When a perfect crystal of fcc Cu (pulled normal to (321) at 0 K with the lateral lattice held and no shear, in its smallest cell, which allows no slip) is calculated with RPBE (remark: not checked against measurements), the ideal tensile strength (maximum normal stress) is 17.0 GPa.